Calculated properties

- TiMoN2 (P63/mmc), +2% biaxial strain in the (0001) plane: revPBE density of states within about 0.2 eV of the Fermi level 0.632 states/eV per atom
- CaMoO3 (Cmcm, no. 63), (001) in-plane biaxial strain of -4.5%, no out-of-plane cell relaxation: GGA-PBE density of states within about 0.2 eV of the Fermi level 0.382 states/eV per atom
- ordered Ta0.5Nb0.5N (Imm2, no. 44): rSCAN density of states within about 0.2 eV of the Fermi level 0.042 states/eV per atom
- AlBP2 (P-3m1, no. 164): DFT-LDA density of states within about 0.2 eV of the Fermi level 0.282 states/eV per atom
- platinum (Fm-3m, no. 225): AM05 density of states within about 0.2 eV of the Fermi level 1.750 states/eV per atom, mean Fermi velocity 4.404 10⁵ m/s, elastic constant C11 367.8 GPa, elastic constant C12 258.9 GPa; vs measured: C11 346.7 GPa (single crystal, 300 K), C12 250.7 GPa (cubic, single crystal)
- δ-WN (P-6m2): DFT-LDA density of states within about 0.2 eV of the Fermi level 0.477 states/eV per atom, mean Fermi velocity 7.483 10⁵ m/s
- Pt3NiGeSi3 (Pm), at 5 GPa: GGA-PBEsol density of states within about 0.2 eV of the Fermi level 0.269 states/eV per atom
- GaAlCO (P3m1, no. 156), ε_[0001] = +2.4%, uniaxial: DFT-LDA density of states within about 0.2 eV of the Fermi level 0.089 states/eV per atom
- Fe2CoPd5 (P4/mmm, no. 123), ε_biax = +1.5% in the (100) plane: WC density of states within about 0.2 eV of the Fermi level 0.685 states/eV per atom, spin polarisation near the Fermi level -53.50 %, largest spin moment on one atom 3.164 μB
- α-MnS (Fm-3m): DFT-LDA (remark: not the ground state) density of states within about 0.2 eV of the Fermi level 0.845 states/eV per atom, mean Fermi velocity 5.454 10⁵ m/s, spin polarisation near the Fermi level -31.01 %, largest spin moment on one atom 3.173 μB; vs measured: ordered moment 5 μB (α, for Mn, 4.2 K)
- Ti4C3N (R-3m, no. 166), (0001) in-plane biaxial strain of +1.5%, no out-of-plane cell relaxation: AM05 density of states within about 0.2 eV of the Fermi level 0.202 states/eV per atom, energy relative to the unstrained cell 8.825 meV/atom, mean in-plane stress, positive in tension 9.608 GPa
- LuBiTi2O6 (P4/mmm, no. 123), at 4 GPa: r²SCAN density of states within about 0.2 eV of the Fermi level 0.602 states/eV per atom
- Pb2FeSe2Te (P3m1): vdW-DF-cx density of states within about 0.2 eV of the Fermi level 0.787 states/eV per atom, spin polarisation near the Fermi level -93.49 %, largest spin moment on one atom 3.337 μB
- Ni3Te2 (P21/m, no. 11), ε_biax = +0.5% in the (001) plane: DFT-LDA density of states within about 0.2 eV of the Fermi level 0.824 states/eV per atom
- LiInPb2O6 (Pmm2, no. 25), using the LiInSn2O6 cell parameters: GGA-PBEsol (remark: doubtful) density of states within about 0.2 eV of the Fermi level 0.020 states/eV per atom
- B2 iron monosilicide: DFT-LDA (remark: doubtful) density of states within about 0.2 eV of the Fermi level 0.249 states/eV per atom